{"formula": "Cu2MgGeTe4", "sg": "I-42m", "xc": "MS2", "heat of formation [eV/atom]": -0.26}
{"formula": "wurtzite BeO", "sg": "P63mc", "case": "-0.75% biaxial strain in the (11-20) plane", "xc": "DFT (r2SCAN)", "unit-cell edge length a [Å]": 2.682, "cell length c [Å]": 4.343, "ρ [g/cm³]": 3.054, "average distance from each atom to its closest neighbor [Å]": 1.636, "shortest bond length from Be to its first coordination sphere [Å]": 1.636, "longest Be–X distance (X = first-shell neighbor) [Å]": 1.643, "measured": "unstrained BeO (P63mc): density = 3000 kg/m³ (300 K); unstrained BeO (hexagonal, P63mc): a = 2.7, c = 4.39 Å"}
{"formula": "SnCuZnSiAs4", "sg": "I-4", "xc": "DFT-PBEsol", "polycrystalline longitudinal sound velocity [km s⁻¹]": 4.419, "shear sound speed (polycrystalline) [km s⁻¹]": 2.152, "ΘD (elastic) [K]": 255.6}
{"formula": "SrCa3Sn2O8", "sg": "Pm", "xc": "rigid-ion Morse (force field)", "remark": "without LO-TO splitting", "highest Γ-point phonon frequency [cm⁻¹]": 714}
{"formula": "HfTiS4", "sg": "P-3m1", "case": "+1.2% biaxial strain in the (0001) plane", "xc": "LDA+SOC", "theoretical energy band gap [eV]": 0.22}
{"formula": "CrCe3N", "sg": "Pm-3m", "case": "on the lattice of Ce3AlN", "xc": "DFT-PBEsol", "remark": "doubtful", "largest single-site spin moment (m_max) [Bohr magnetons]": 3.639}
{"formula": "Mg3CdO4", "sg": "Pmm2", "xc": "DFT-PBEsol", "electron effective mass m* [m₀]": 0.29}
{"formula": "CdBeO2", "sg": "I-42d", "xc": "DD-PBE0", "theoretical Eg (direct) [eV]": 3.308}
{"formula": "InHg2CuSe4", "sg": "I-4", "case": "+0.5% biaxial strain in the (001) plane", "xc": "DFT-PBEsol", "volume [A^3/atom]": 26.4}
{"formula": "Al3Zn3Cu3Ni2Co", "sg": "Cmm2", "xc": "WC", "density of electronic states g(E) within roughly 0.4 eV on either side of the Fermi level [states/eV per atom]": 0.439}
{"formula": "W4Cr", "sg": "I4/m", "xc": "hybrid DFT (HSE06)", "B0 [GPa]": 318}
{"formula": "PbZr3Ca4O12", "sg": "Im-3m", "xc": "r2SCAN+rVV10", "theoretical Eg (direct) [eV]": 3.563}